Calculated properties

| Compound | Symmetry | Case | Theory | Remark | Result |
|---|---|---|---|---|---|
| Co2AgCuAl6 | P3m1 | at 12 GPa | PBEsol | - | N(E) within ~0.2 eV of EF 0.346 states/eV per atom |
| monoclinic La4SiGeBr4 | P2/m, No. 10 | - | EV93 | doubtful | electron effective mass 0.48 m₀ |
| orthorhombic Lu3ZrAs4 | Cmmm, No. 65 | - | HSE06 | - | enthalpy of formation -1.59 eV/atom |
| orthorhombic SnPtO4 | Cmmm, No. 65 | - | HSE06 | - | theoretical energy gap 1.49 eV |